| Crystal | Case | Method | Remark | Ga 1s BE shift (initial state only) vs. mean Ga BE of the defect-free film [eV] | ΔEB(Ga 1s, initial state) with respect to the same site in the defect-free cell [eV] |
|---|---|---|---|---|---|
| a-InGaZnO4 at a low density of 5.24 g/cm³ | Ga atom (bonded to 4 O; 3.94 Å from the defect) (the higher in shift of 2 such) at interstitial H (charge +1; as a hydroxyl; nearest metals Zn at 2.7 Å, Zn at 2.7 Å, Zn at 2.7 Å, Zn at 3.5 Å and In at 3.8 Å) | r²SCAN | not checked against measurements; a learned potential made the glass; without the cell's charged background, about 0.2 eV higher per unit of positive charge; with the core hole its sign may differ | 0.23 | 0.06 |